Calculated properties

* m-HfO₂, complex formed by an indium-for-hafnium substitution and a tin-for-hafnium substitution, charge 0, spin 1/2, about C1 symmetry, nucleus: Hf with 7 O at 2.03 to 2.21 Å, 2.14 Å from the atom with the most spin: r2SCAN on HSE06 geometries (remark: a lower, rearranged state exists; the isotropic part lacks core polarization) isotropic component of the ¹⁷⁷Hf hyperfine tensor -17.7 MHz, ¹⁷⁷Hf anisotropic hyperfine parameter b (A∥ = a + 2b) -0.65 MHz